Simulation summary

Crystal, Case, Method, Remark, ECN(Ta), Mean interatomic distance from Ta to its bonded neighbors [Å], ECN(Hf), Mean interatomic distance from Hf to its bonded neighbors [Å], ECN(Zr), Mean interatomic distance from Zr to its bonded neighbors [Å]
P42/nmc tetragonal Hf0.5Zr0.5O2 containing 3.12% calcium and 6.25% tantalum on the metal sites, "fully relaxed, single Zr15Hf14Ta2CaO64 SQS", r²SCAN+rVV10, "the tetragonal cell is distorted, and is tetragonal only on average", 5.5, 1.972, 6.7, 2.135, 6.9, 2.158